DFT results

We ran PET-MAD-S 1.6 (machine-learned potential) on Zn₃MgSe₂Te₂ (Cmm2, no. 35) and found that its lowest optical phonon frequency at Γ (imaginary shown as negative) is 62.80 cm-1.
We ran PET-OMat-S (machine-learned potential) on Mg3ZnSeTe3 (P3m1) and found that its lowest optical phonon frequency at Γ (imaginary shown as negative) is 28.13 cm-1.
We ran DFT-r2SCAN on Al₃N₂As (I4̄m2, no. 119) (-0.75% isotropic strain within the (001) plane) and found that its lowest optical phonon frequency at Γ (imaginary shown as negative) is 146.4 cm-1.
We ran SevenNet-0 (machine-learned potential) on WYbMg₂O₆ (R3, no. 146) and found that its lowest optical phonon frequency at Γ (imaginary shown as negative) is 118.6 cm-1.
We ran PET-OMat-S (machine-learned potential) on GaZnSr₂ (R3m, no. 160) and found that its lowest optical phonon frequency at Γ (imaginary shown as negative) is 66.78 cm-1.
When calcium zirconate (P4/mbm, no. 127) is calculated with rigid-ion Morse (force field), the lowest optical phonon frequency at Γ (imaginary shown as negative) is -27.91 cm-1.
When ScSbSeTe₂ (R3m, no. 160) is calculated with PET-OMat-S+D3(BJ) (machine-learned potential), the lowest optical phonon frequency at Γ (imaginary shown as negative) is 23.46 cm-1.
When Ni₄PtPdMn₄ (P4/m, no. 83) is calculated with DFT-PBEsol, the lowest optical phonon frequency at Γ (imaginary shown as negative) is 120.9 cm-1.
We ran PET-OMat-S (machine-learned potential) on Co₉TaHf₂ (R3̄m, no. 166) and found that its lowest optical phonon frequency at Γ (imaginary shown as negative) is 69.60 cm-1.
We ran PET-OMAD-S (machine-learned potential) on Ti4InSiC2 (P-6m2) and found that its lowest optical phonon frequency at Γ (imaginary shown as negative) is 78.53 cm-1.
When Zr₃MnO (Cmcm, no. 63) is calculated with PET-MAD-S 1.6 (machine-learned potential), the lowest optical phonon frequency at Γ (imaginary shown as negative) is 72.35 cm-1.
We ran DFT-PBEsol on AgTl5 (I4/mcm) and found that its lowest optical phonon frequency at Γ (imaginary shown as negative) is 18.39 cm-1.